tetragonal Pd₂La₂Ge (P4/mbm) by HSE06 -> calculated energy gap 0.0 eV
orthorhombic Sn₂BaO₃ (Imma) by SevenNet-l3i5 (machine-learned potential) (remark: doubtful: it relaxed to a cell whose proportions differ from the given one's by over 8%; without LO-TO splitting) -> highest Γ-point phonon frequency 444 cm-1
ZrPd3 (I4/mmm), (100) surface, 7.9 Å film by PBEsol -> electron work function 4.3 eV
TiSiGe (Fdd2), (010) surface, 8.6 Å film by r2SCAN -> electron work function 3.7 eV
tetragonal PtFeSc₂ (P4/mmm), (110)-oriented surface, 6.7 Å film by HSE06 -> D(E) averaged from about 0.2 eV below to about 0.2 eV above EF 0.499 states/eV per atom, spin polarization ratio near the Fermi energy -10.51 %, maximum spin magnetic moment on a single atom 2.779 μB
L21 AlCu₂Ti, lithium substituting for aluminum, 1 in 8 by PBEsol+DMFT -> largest local d moment surviving at long times in the paramagnet 0.127 μB, maximum equal-time d-shell moment 1.665 μB
monoclinic WMoMg₂N₄ (C2/m) by r2SCAN -> D_calc 8.243 g/cm3, average distance from each atom to its closest neighbor 2.124 Å, unit-cell parameter a 21.67 Å, lattice parameter b 2.913 Å, cell parameter along the c axis 5.045 Å, cell angle beta (conventional cell) 103.5 deg
MnHgTe2 (R-3m), (11-20) surface, 7.6 Å film by HSEsol (remark: doubtful: this k-mesh is coarse for a metal) -> electron work function 4.7 eV